Simulation summary

Task: estimate the HSE06 result for SrBi3Fe3TiO12 [R3, rhombohedral].
Answer: computed SOC-corrected band gap 3.45 eV

Q: What does HSE06 give for Y6TeSe3S2 [C2/m]?
A: The computed SOC-corrected band gap is 0.00 eV.

Q: What does r2SCAN give for Rh3Te2 [Ibam, orthorhombic]?
A: The computed SOC-corrected band gap is 0.00 eV.

Q: What does r2SCAN+rVV10 give for Pd2CrTe6 [C2/m, monoclinic]?
A: The computed SOC-corrected band gap is 0.00 eV.

Q: What does r2SCAN+U give for KPu2Br8 [P-1, triclinic]?
A: The computed SOC-corrected band gap is 0.05 eV.

Task: estimate the r2SCAN result for Ta4CoP [P4/mcc].
Answer: computed SOC-corrected band gap 0.00 eV

Task: estimate the r2SCAN result for TiIrAl5 [P4/mmm, tetragonal].
Answer: computed SOC-corrected band gap 0.00 eV

Q: What does r2SCAN give for NiPtCuSn [F-43m]?
A: The computed SOC-corrected band gap is 0.00 eV.

Task: estimate the r2SCAN result for Mg6Au5Zn [Immm].
Answer: computed SOC-corrected band gap 0.00 eV

Task: estimate the r2SCAN result for NiPt [Cm, monoclinic].
Answer: computed SOC-corrected band gap 0.00 eV
As measured, Pt0.5Ni0.5 (alloy, disordered fcc, Fm-3m) has a band gap of 0 eV (a metal, no gap).

Q: What does r2SCAN give for MgIrGa [I4mm, tetragonal]?
A: The computed SOC-corrected band gap is 0.00 eV.

Q: What does r2SCAN give for Ta4GaAlC2 [P-6m2, hexagonal]?
A: The computed SOC-corrected band gap is 0.00 eV.

Task: estimate the r2SCAN+rVV10 result for Sr3Hg2Sb4 [C2/m, monoclinic].
Answer: computed SOC-corrected band gap 0.00 eV

Task: estimate the r2SCAN result for HfTiAsP [P-6m2, hexagonal].
Answer: computed SOC-corrected band gap 0.00 eV

Task: estimate the r2SCAN result for Y2Au4Zn5 [Fmmm].
Answer: computed SOC-corrected band gap 0.00 eV

Q: What does r2SCAN give for LiBaPt2Sn2 [P-3m1, trigonal]?
A: The computed SOC-corrected band gap is 0.00 eV.